First-principles data

When Sr2PdSe [I41/amd] is calculated with r²SCAN, the magnetic moment is 0.00 μB/atom. When MgAl2O4 (magnesium aluminate) [Imma] is calculated with r²SCAN, the shear modulus is 128 GPa and the Young's modulus is 317 GPa. When MgAl2O4 (spinel, Fd-3m) is measured, the shear modulus is 109 GPa and the Young's modulus is 237.9 GPa (ceramic, about 5% porosity, sintered).